Simulation summary

According to r2SCAN, gold diffusing by the vacancy mechanism in NNb (P6̄m2) (on Nb's site, paired with a vacancy of Nb) (remark: not checked against measurements; activation energies built on it missed their lab check) has a migration energy in the (001) plane of 2.62 eV, an E_m (3D), upper bound of 3.59 eV and a highest saddle-point energy for solute jumps, relative to the most stable solute–vacancy pair of 1.76 eV.